Calculated properties

| crystal | system | functional | remark | min E_seg vs. interstitial solute in bulk Ru (E_seg < 0: segregation favored) [eV] |
|---|---|---|---|---|
| interfacial C at coincident Ru(0001)/low-quartz SiO₂(0001) (O-terminated) | 1 solute per 0.82 nm², 13:4 surface unit cell match, twist angle 13.9°, SiO₂ strain -0.9% and -0.9% | GGA-PBEsol | not checked against measurements; an idealized interface, with no sites tried inside the SiO2 | -1.38 |